First-principles data

DFT-HSE06 gives BSiPN4 in R3 (+1.5% biaxial strain in the (10-10) plane) a calculated bandgap of 5.51 eV. DFT-PBEsol gives ScInAlN3 in P3m1 (-0.75% uniaxial strain along [1-100]) (remark: without LO-TO splitting) an ω_max(Γ) of 665 cm-1. DFT-HSE06 gives Pb4SnTe5 in Immm a unit-cell parameter a of 4.586 Å, a cell parameter along the b axis of 6.486 Å, a lattice constant c of 22.94 Å, a mass density of 7.717 g/cm^3 and a ⟨d_NN⟩ of 3.228 Å. r2SCAN+D3(BJ) predicts that NiTe in R-3m has a unit-cell parameter a of 3.815 Å, a lattice constant c of 19.86 Å, a mass density of 7.416 g/cm^3, a ⟨d_NN⟩ of 2.469 Å, a shortest bond length from Te to its first coordination sphere of 2.469 Å and a longest Te–X distance (X = first-shell neighbor) of 2.515 Å. In experiments on NiTe (imgreite, P63/mmc), the density is 8.47 g/cm³ (calculated from X-ray cell). BLYP gives MgAuZn2Se4 in I-42m (+2.4% biaxial strain in the (001) plane) an atomic volume of 27.5 Å3/atom. r2SCAN+SOC predicts that NbPd6Sb in P4/mmm has an atomic volume of 15.8 Å3/atom. DFT (LDA) gives CoPtNi2 in P4/mmm a mean density of states in a window of roughly ±0.2 eV centred on E_F of 1.498 states/eV per atom, a ⟨v_F⟩ of 2.635 10⁵ m/s, an electron spin polarization in an energy window around E_F of -58.50 % and a maximum local spin moment of 1.619 μ_B. DFT-PBEsol gives Hf2Pt2GeSn in R3m a single-crystal elastic constant C13 of 103.8 GPa, a single-crystal elastic constant C33 of 267.1 GPa, a single-crystal elastic constant C44 of 61.10 GPa, a ν_VRH of 0.313, a polycrystalline longitudinal sound velocity of 4.368 km/s and a polycrystalline transverse sound velocity of 2.279 km/s. TASK predicts that HgZn4SSe4 in R3m has a harmonic mean of the directional hole effective masses of 0.424 m_0. DFT (LDA) gives TiSnS2Se2 in P-3m1 (at 6 GPa) a mean density of states in a window of roughly ±0.2 eV centred on E_F of 0.197 states/eV per atom. DFT-r2SCAN predicts that MgHgZn2Te4 in Cm has an atomic volume of 31.5 Å3/atom. RS-DDH gives BaNiZnF6 in P312 a calculated bandgap of 8.86 eV. optB88-vdW predicts that ZnTeO4 in P2/c (+2.4% biaxial strain in the (010) plane) has a calculated bandgap of 0.90 eV. HISS gives Rb2ZrCl2Br4 in C2/m (on the lattice of Rb2TiCl2Br4) a calculated E_g (direct) of 4.478 eV. DFT-PBEsol predicts that Ba5Se4Te in I4/m (remark: without LO-TO splitting) has an ω_max(Γ) of 135 cm-1. r2SCAN+SOC gives Ba2Al7Ge in P-4m2 an atomic volume of 23.6 Å3/atom. DFT (LDA) gives SrAuGe3 in I4mm (on the lattice of SrAuSn3) a mean density of states in a window of roughly ±0.2 eV centred on E_F of 0.407 states/eV per atom. HISS gives K2TeBr4I2 in I4/m a conduction-band effective mass of 0.59 m_0. DD-r2SCANH predicts that SnHfO3 in R3m has a calculated E_g (direct) of 4.355 eV. rVV10 gives Al2Te2ClI in P1 a unit-cell parameter a of 4.123 Å, a cell parameter along the b axis of 6.324 Å, a lattice constant c of 8.203 Å, a mass density of 3.785 g/cm^3, a ⟨d_NN⟩ of 2.449 Å and a mean nearest-neighbor distance d_NN(Cl) of 2.134 Å. PET-MAD-S 1.6 (machine-learned potential) gives BaAuAs in P-6m2 an atomic volume of 27.7 Å3/atom. MACE-MPA-0 (machine-learned potential) gives ScYInGa in P4mm a single-crystal elastic constant C44 of 33.70 GPa, a ν_VRH of 0.374, a polycrystalline longitudinal sound velocity of 3.797 km/s, a polycrystalline transverse sound velocity of 1.705 km/s and a Debye temperature (elastic) of 201.0 K. DFT-r2SCAN gives K2TlInI4 in P2/m (remark: without LO-TO splitting) an ω_max(Γ) of 115 cm-1. GW (G₀W₀@r2SCAN) gives SrTiF5 in C2/c a calculated bandgap of 4.86 eV.